crystal; space group; system; theory; remark; result
SiO2 glass with six Si atoms per OH group (represented by Si36O75H6); -; one NH3 molecule; transition-state theory on r2SCAN on r2SCAN+rVV10 geometries; "not checked against measurements; the glass is a bond-switching model; uncertain by an order of magnitude or more; a real film may be far more permeable; in some cells what the saddle joins is unconfirmed, or the barrier is only a lower bound for its path, or a lower path may be missing, or one of the path's saddles is unconfirmed, so the barrier may be too low"; "log10 of the permeability in mol/(m s Pa) (dilute gas, 200 °C, median over 5 cells) -22.7; log10 of the permeability in mol/(m s Pa) (dilute gas, 400 °C, median over 5 cells) -20.6"
amorphous InGaZnO4 of low density (4.75 g/cm³); -; Zn atom (bonded to 4 O at 1.89 to 2.07 Å), defect-free, quenched sample 7; r2SCAN with semicore states; "such values missed their lab check; a learned potential made the glass"; quadrupole coupling C_Q of ⁶⁷Zn 24.3 MHz
NH3 coadsorbed with acac on Rh(111) (acac preadsorbed at 1.9 nm⁻²); -; 1.57 nm² cell, acac: acetylacetonate; rev-vdW-DF2; this method missed its lab check on clean surfaces; adsorption energy (negative if bound) -1.27 eV
pair of neutral C and Fe atoms in vacuum; -; lowest-energy state found, with respect to the isolated atoms; scalar-relativistic CCSD(T); not checked against measurements; "interaction energy (0.1 Å apart) 11117.7 eV; interaction energy (0.125 Å apart) 7753.6 eV; interaction energy (0.15 Å apart) 5654.0 eV; interaction energy (0.2 Å apart) 3240.3 eV; interaction energy (0.25 Å apart) 1993.2 eV; interaction energy (0.3 Å apart) 1303.1 eV"
supported Pt_4 cluster on bare TiN(111), Ti-terminated; -; most stable isomer not lying flat on the surface; DFT-PBEsol; "includes a change of the slab's own moment; the slab's magnetism may be an artefact"; "shortest Pt-Pt distance within the cluster 2.63 Å; shortest distance to a surface Ti atom 2.50 Å; net Bader charge on the cluster -3.13 e; net Hirshfeld spin moment on the cluster 0.0 μB; adhesion energy against the free cluster frozen in this shape (positive if bound) 15.58 eV"
alpha-quartz SiO2; P3221; C on O's site next to N on O's site, charge +1, atom: Si with 3 O at 1.60 to 1.62 Å and 1 N at 1.89 Å, 1.9 Å from the defect; r2SCAN ΔSCF; "such values missed their lab check; the frozen core may make Si's shifts 10 to 20% too large"; "core-level Si 2p binding-energy shift (relative to the perfect crystal) 1.31 eV; initial-state part of the Si 2p shift (relative to the perfect crystal) 1.62 eV; final-state (screening) part of the Si 2p shift (relative to the perfect crystal) -0.31 eV"
B-doped wurtzite Al0.67Sc0.33N with B on 16.7% of cation sites; -; (0001) film, equibiaxial strain -2%, one SQS realization, cell contents Al24Sc16B8N48; r2SCAN+rVV10; -; "volume per cation site 21.34 Å³; c/a ratio 1.571; mean internal parameter u 0.3994; mean in-plane stress (positive if tensile) -6.3 GPa"
amorphous In-Ga-Zn oxide (In:Ga:Zn = 3:1:2); -; "In atom (bonded to 6 O; 3.94 Å from the defect) at an O vacancy (charge +2; the missing O was bonded to 1 In and 2 Zn; nearest metals Zn at 2.2 Å, In at 2.6 Å, Zn at 2.9 Å, Zn at 3.2 Å and In at 3.2 Å)"; LAK on r2SCAN geometries; "such values missed their lab check, which had only other elements; a learned potential made the glass"; quadrupole coupling C_Q of ¹¹⁵In 113 MHz